Simulation summary

Calculations on Au₃Pd₂La₃ (010) (space group Cmcm, #63) (10.5 Å thin film) with r2SCAN+SOC yield a calculated VBM–CBM gap of 0.00 eV. Calculations on TaTi₅ (101̄0) (space group P6̄2m, #189) (13.0 Å thin film) with HSE06 hybrid DFT yield a calculated VBM–CBM gap of 0.00 eV. With HSE06 hybrid DFT, we obtain for trinickel aluminide (001) (space group Pmmn, #59) (8.6 Å thin film) a calculated VBM–CBM gap of 0.00 eV. Experiment gives bulk Ni3Al (Cu3Au type, Pm-3m) a band gap of 0 eV (a metal, no gap). With HISS, we obtain for RhSrF₆ (112̄0) (space group R3̄m, #166) (3.6 Å thin film) a calculated VBM–CBM gap of 3.78 eV. Calculations on VNbTi (110) (space group P4/nmm, #129) (6.7 Å thin film) with SCAN+rVV10 yield a calculated VBM–CBM gap of 0.00 eV. With HSE06 hybrid DFT, we obtain for a (100)-oriented film of TaBa₂As₃ (around 13 Å in thickness, indices relative to the ordered structure's axes) a calculated VBM–CBM gap of 0.00 eV. With HISS, we obtain for Ag₅MgSr (space group I4̄m2, #119) a calculated VBM–CBM gap of 0.00 eV. Calculations on the (110) surface of Pt5Pd3 (space group P4/mmm) (9.8 Å film) with HSE06 hybrid DFT yield a calculated VBM–CBM gap of 0.00 eV.